Compound; Space group; System; Functional; Remark; Result
reactant complex of the gas-phase reaction MoO2(acac)2 + C6H5OH → MoO2(OC6H5)(acac) + Hacac; -; "singlet; second reactant: a molecular model of a phenolic hydroxyl; surface modeled: an oxidised carbon mask, or a resist; Hacac: acetylacetone (enol), acac: acetylacetonate"; PBE0-D3(BJ)//ωB97X-D3(BJ); not checked against measurements; enthalpy at 298 K relative to the separated reactants -52.7 kJ/mol
bare Cu(111); -; "reaction SiH2* → SiH* + H* (further dissociation; following SiH4 → SiH3* + H* and then SiH3* → SiH2* + H*; the grafted Si is bonded to three Cu of the surface), 0.88 nm² cell"; r2SCAN+rVV10; -; "zero-point correction to the activation barrier -0.07 eV; zero-point correction to the reaction energy -0.02 eV"
wurtzite AlN; P63mc; Ge on Al's site next to a vacancy of Al, charge 0, spin 1, about C1 symmetry, nucleus: Al with 4 N at 1.87 to 1.90 Å, 3.17 Å from the atom with the most spin; HSE06 hybrid DFT; the isotropic part lacks core polarization; "principal ²⁷Al hyperfine value (smallest in size) -13.1 MHz; principal ²⁷Al hyperfine value (middle in size) -14.3 MHz; principal ²⁷Al hyperfine value (largest in size) -14.7 MHz"
alpha-quartz germanium dioxide; #152; complex formed by a silicon substitutional on germanium and an yttrium substitutional on germanium, charge 0, spin 1/2, about C1 symmetry, nucleus: O with 1 Ge at 1.70 Å and 1 Y at 2.08 Å, 2.87 Å from the atom with the most spin; HSE06 hybrid DFT; a lower, rearranged state exists; "isotropic ¹⁷O hyperfine coupling a -9.80 MHz; axial ¹⁷O hyperfine coupling b (A∥ = a + 2b) -7.80 MHz; quadrupole coupling eQVzz/h of ¹⁷O -5.84 MHz; field-gradient asymmetry η 0.18; net spin on the atom (in its Voronoi cell) 0.044 electrons; net s spin on the atom (in its PAW sphere) 0.002 electrons"
unsupported ZnO(100) film (NaCl structure, Fm-3m, 8 cation layers); -; 2×2 cell, with 2 HF taken up on each face per 36 Å² cell; one-shot HSE06 on r2SCAN+rVV10 orbitals and geometries; "not checked against measurements; sensitive to the arrangement of H; the k-mesh can miss a band edge"; electron affinity (from the bulk band edge, mean of both faces) 2.54 eV
the gas-phase protolysis Al(C2H5)Cl2 + HCl → AlCl3 + C2H6; -; -; ωB97M-V//ωB97X-D3(BJ); -; "Eckart tunneling factor at the highest transition state (100 °C) 1.5; Eckart tunneling factor at the highest transition state (200 °C) 1.3; Eckart tunneling factor at the highest transition state (300 °C) 1.2; Eckart tunneling factor at the highest transition state (400 °C) 1.1"
a-SiOₓ (x = 1.75, Si40O70 model); -; reaction Si-O + HCl → Si-Cl + H-O of one molecule with one Si-O bond, at one 1.63 Å bond picked as typical, with the attacked Si bonded to 4 O, and the leaving O to 2 Si at an angle of 137° to the bond; r2SCAN+rVV10; "barely checked against measurements; the glass is a bond-switching model; probably about 0.2 eV too low, to judge by coupled cluster on molecules"; "transition-state energy (relative to the free gas and the empty glass) 1.45 eV; activation barrier (from the molecule's lowest state beside the bond) 1.71 eV"
(2×1) reconstruction of clean Ge(001); -; band of the antisymmetric B-H stretch of BH2 bonded to two Ge (one mode per cell) at the reacting site after the step BH3(g) → BH2* + H* (at the two atoms of one dimer (bare Ge and bare Ge)), 2.6 nm² cell; rev-vdW-DF2; "other bonds also changed, which the equation doesn't show; the product may have lower forms"; harmonic wavenumber 2513 cm-1
cation-codoped polar orthorhombic Hf0.5Zr0.5O2 containing Sc (12.5% of cation sites) and Mo (6.25% of cation sites); -; stress-free, one quasi-random Hf13Zr13Sc4Mo2O64 cell, single domain, axis 1 the long one and 3 along the polarization as counted from fluorite; r2SCAN meta-GGA; not checked against measurements; "elastic constant C44 82 GPa; elastic constant C55 66 GPa; elastic constant C66 108 GPa"
zinc blende AlN with Ga on 16.7% of the cation sites and Gd on 16.7% of the cation sites; -; stress-free, one quasi-random Al32Ga8Gd8N48 cell; r2SCAN+rVV10; "not checked against measurements; sensitive to the k-mesh or electronic state"; energy relative to the wurtzite phase 43.5 meV per formula unit
sphalerite zinc telluride; -; hydrogen substitutional on tellurium, charge +1, H relaxed off the site, like an interstitial beside a vacancy, no free-carrier scattering, 1e20 defects/cm³, 300 K, relaxation-time approximation; PBEsol (partly with r2SCAN force constants) + T-matrix and Boltzmann transport; "the same calculation in r2SCAN missed its lab check on dopants that give free carriers; the defect's scattering is probably a little low"; "phonon frequency (below which 50% of the heat is carried) 0.77 THz; phonon mean free path (below which 50% of the heat is carried) 220 nm"
tungsten; #223; carbon interstitial, most stable site, C next to 5 W, C taken from CH4 with release of H2; r2SCAN+rVV10 on rescaled r2SCAN geometries; the same calculation in r2SCAN missed its lab check on heats of solution; "solution energy (without zero-point energy) 3.16 eV; solution energy (with zero-point energy from r2SCAN) 2.60 eV"
amorphous indium gallium zinc oxide with an atomic ratio of In:Ga:Zn = 2:1:2; -; "In atom (bonded to 4 O; 3.13 Å from the defect) at two interstitial H from a split H2 (charge 0; as one H on metal and a hydroxyl; the metals nearest to either H are Zn at 1.6 Å, In at 2.7 Å, In at 2.8 Å, Zn at 2.8 Å and In at 3.1 Å)"; HSE06 on r2SCAN geometries; "such values missed their lab check, which had only other elements; a learned potential made the glass"; quadrupole coupling C_Q of ¹¹⁵In -311 MHz
Ni(CO)4* → Ni(CO)3* + CO* step on Si-terminated NiSi2(111) already holding 2.6 N(CH3)2* per nm²; -; 1.15 nm² cell; RPBE//rev-vdW-DF2; "an adsorbed state may be short-lived; the reactant is unbound in this method, so this means little"; activation barrier from the adsorbed reactant 1.89 eV
Al8SbAs7; #216; magnesium substitutional on aluminum, an ordered alloy, on the 16e site with 3 As + 1 Sb neighbours at a mean 2.49 Å; DD-RSH-CAM; "may be too deep; a less sure level; this method missed its lab check"; "transition level above valence band (0/-1) 0.48 eV; transition level below conduction band (0/-1) 1.30 eV"
monoclinic HfO2; P21/c; Si on Hf's site next to Y on Hf's site, charge 0, spin 1/2, about C1 symmetry, nucleus: Hf with 7 O at 2.02 to 2.32 Å, 2.12 Å from the atom with the most spin; DD-PBE0 on HSE06 geometries; a lower, rearranged state exists; net spin on the atom (in its Voronoi cell) -0.002 electrons
interstitial O in amorphous Ga-Zn oxide (Ga:Zn = 5:1); -; at a site where it rests at charge 0 as a peroxide ion, with O bonded to Ga at 1.92 Å, Ga at 2.02 Å, and O bonded to Zn at 1.99 Å, Ga at 2.05 Å, Fermi level at the conduction band minimum, against ½O2; DD-PBE0; "a learned potential made the glass; not checked against measurements, and a related check on crystals missed; one site in one model"; "formation energy (charge 0) 1.57 eV; formation energy (charge -2) -3.38 eV"
Si(100)-(2×1):H (one H per dimer atom); -; reaction Si-H* + Al(OiPr)3 → Si-Al(OiPr)2* + iPrOH (ligand exchange on a hydrogen-ended surface), 1.18 nm² cell; transition-state theory on HSE06-D3(BJ)//r2SCAN+rVV10 with a ωB97M-V cluster correction; "not checked against measurements; crowded by its periodic images; the products lie above the transition state"; "log10 of the rate constant of crossing the barrier in s⁻¹ (from the adsorbed state, 100 °C) -1.3; log10 of the rate constant of crossing the barrier in s⁻¹ (from the adsorbed state, 200 °C) 1.7; log10 of the rate constant of crossing the barrier in s⁻¹ (from the adsorbed state, 300 °C) 3.7; log10 of the rate constant of crossing the barrier in s⁻¹ (from the adsorbed state, 400 °C) 5.1"
Pmc21 MgZnO2 doped with 2.6×10^21 cm^-3 In on Zn sites (12.5% substitution); -; ordered alloy, periodic array of neutral dopants, at the undoped r2SCAN lattice; r2SCAN meta-GGA; not checked against measurements; "mean linear lattice strain if the cell were freed 0.940 %; lattice strain along a if the cell were freed 0.798 %; lattice strain along b if the cell were freed 1.018 %; lattice strain along c if the cell were freed 1.005 %; linear lattice strain per dopant density 3.55 Å³; calculated change in the band gap from the dopants' lattice strain alone -0.093 eV"
zinc blende boron phosphide; -; chromium substitutional on boron, charge +1, 2 unpaired electrons; PBEsol (partly with r2SCAN force constants) + T-matrix; "not checked against measurements; leaves out scattering by the defect's spin or reorientation; from a small supercell, whose images affect the defect strongly"; lowest resonant phonon-scattering frequency (sharp or broad, from the scattering phase shifts) 3.7 THz
Tl-doped 4H-SiC (P6₃mc, 1.56% of C sites substituted, 7.6×10²⁰ cm⁻³); -; periodic array of neutral dopants, site beside 4 Si (hexagonal), at the undoped r2SCAN lattice, site symmetry 3m, no spin-orbit coupling; LAK on r2SCAN geometries; "not checked against measurements; another form is close in energy, and other methods may prefer it"; dopant scattering potential for holes (rms matrix element times cell volume, between states 0.59 Å⁻¹ apart and 0.14 eV from the band edge) 110 eV Å³
hydroxylated α-Al2O3(0001) surface bearing 15.3 bridging OH per nm²; -; "reaction O-AlMe(OiPr)* + N2O → O-Al(OMe)(OiPr)* + N2 (oxidant's insertion; following O-H* + AlMe2(OiPr) → O-AlMe(OiPr)* + CH4; the grafted Al is bonded to one O and one OH of the surface), 1.37 nm² cell"; transition-state theory on RPBE//r2SCAN+rVV10; not checked against measurements; "log10 of the rate of crossing the barrier in s⁻¹ (from the gas at 1 Torr, per free site, 100 °C) -21.6; log10 of the rate of crossing the barrier in s⁻¹ (from the gas at 1 Torr, per free site, 200 °C) -16.5; log10 of the rate of crossing the barrier in s⁻¹ (from the gas at 1 Torr, per free site, 300 °C) -13.2; log10 of the rate of crossing the barrier in s⁻¹ (from the gas at 1 Torr, per free site, 400 °C) -10.8"
3C-silicon carbide; #216; aluminum substitutional on silicon, net spin 1 μB at charge 0 and 0 μB at charge -1; DD-r2SCAN + one-dimensional multiphonon theory with HSE06 coupling; "from an extrapolated curve; near or past the s-wave limit, so it only shows fast capture; such values missed their lab check badly, and real capture can be far faster"; direct multiphonon capture cross-section at 300 K (hole capture at charge -1) 8.5e-13 cm²
bare In0.5Ga0.5As(110) surface; -; "surface Ga atom (bonded to 3 As, and to Cl of the adsorbate; 0.4 Å below the adsorbate-free surface's top heavy atom) beside reacted Si2Cl6 (split into Cl5Si2 (on As) and Cl (on Ga)), coverage 0.69 per nm²"; r2SCAN ΔSCF on r2SCAN+rVV10 geometries; "its lab check passed, but had no case like this; the alloy is an ordered stand-in; other products may be lower"; "core-level Ga 2p3/2 binding-energy shift (relative to the substrate's own line) 0.11 eV; initial-state part of the Ga 2p3/2 shift (relative to the substrate's own line) -0.20 eV; final-state (screening) part of the Ga 2p3/2 shift (relative to the substrate's own line) 0.31 eV"
reaction Rh(MeCp)(chd)* → Rh(cyclo[CH2CHCHCHCHCH])(MeCp)* + H* on Rh(211) precovered with 1.7 (MeCp) per nm²; -; 1.78 nm² cell, chd: 1,3-cyclohexadiene; optB88-vdW//rev-vdW-DF2; "the same calculation in rev-vdW-DF2 missed its lab check on clean surfaces' barriers; an adsorbed state may be short-lived; the layer has a lower arrangement that the search missed; the barrier may be too high, as the path starts above the reactants' lowest state; the saddle has no imaginary mode on a rigid slab; DFT didn't follow the whole path"; activation barrier from the adsorbed reactant 1.23 eV
hydroxylated (0001) face of La2O3 in the hexagonal phase with an areal density of 10.0 OH per nm²; -; "band of the bend of OH bonded to three La (the highest in wavenumber of 4 such; one mode per cell) at the reacting site after the step O-H* + O-HfCl3* → (O)2HfCl2* + HCl (earlier: HfCl4 binds at O-H and loses Cl as HCl), 1.2 nm² cell"; r2SCAN+rVV10; "such values missed their lab check in r2SCAN+rVV10; one of several forms of this termination; the product may have lower forms"; "harmonic wavenumber 849 cm-1; harmonic wavenumber with D in place of H 619 cm-1"
Si-H bond cleavage in SiH(GeH3)(OH)-H (SiGe cluster model) by aqueous HF; -; 3 further explicit waters, etchant at 1 mol/L, associative path; DLPNO-CCSD(T)/CBS//B3LYP-D4 plus ωB97M-V/SMD solvation; "this method missed its lab check; in ωB97M-V/SMD it lies below a neighboring minimum, so is no barrier from that side"; Gibbs energy of the first transition state relative to the separated reactants (Si-F forms and 2 H transfers, 25 °C) 70.0 kJ/mol
zinc blende SiGe; -; vanadium interstitial, an ordered alloy, charge +1, spin 2, about Td symmetry, nucleus: Ge with 4 Si at 2.40 Å, 6.21 Å from the atom with the most spin, mean of 24 alike; HSE06 hybrid DFT; "the ground state is unsure; a mean over unlike nuclei or directions; the isotropic part lacks core polarization"; "principal ⁷³Ge hyperfine value (smallest in size) -0.39 MHz; principal ⁷³Ge hyperfine value (middle in size) -0.42 MHz; principal ⁷³Ge hyperfine value (largest in size) -0.53 MHz"
α-quartz silica; -; complex formed by an aluminum substitutional on silicon and a tin substitutional on silicon, net spin 2 μB at charge +1 and 1 μB at charge 0, in a metastable form at charge 0; r2SCAN meta-GGA; "one charge would lose its carrier to a band; depends on the cell's size; such barriers missed their lab check, and real ones can be far lower"; classical capture barrier from the configuration-coordinate curves (hole capture at charge 0) 0.23 eV
a single Pt adatom at a close-packed step of Ta(110); -; -; DFT (PBEsol); -; energy at the step's foot relative to the terrace -0.510 eV
β-gallium oxide; #12; complex formed by a calcium substitutional on gallium and a silicon substitutional on gallium, charge 0, at a 6-fold site of Ga and a 4-fold site of Ga, C1 symmetry, local vibrational mode: the 3rd highest of 4, mainly a stretch of O-Si; r2SCAN meta-GGA; "its lab check passed, but had no case like this; may lie within the host's longitudinal optical band"; "harmonic wavenumber 853 cm-1; harmonic wavenumber (³⁰Si in place of ²⁸Si at the defect's Si) 844 cm-1; harmonic wavenumber (¹⁸O in place of ¹⁶O at an O 1.66 Å from the defect's Si) 843 cm-1"
PtSSe-on-GaS heterobilayer in the AbbA BcA stacking, PtSSe planes S-Pt-Se bottom to top; -; sites lettered from the bottom, anions in capitals, strained to a common lattice; optB86b-vdW; not checked against measurements; "electrostatic potential step (vacuum above minus below) 473.4 mV; interlayer shear mode of rigid layers 18.6 cm-1; interlayer breathing mode of rigid layers 28.7 cm-1"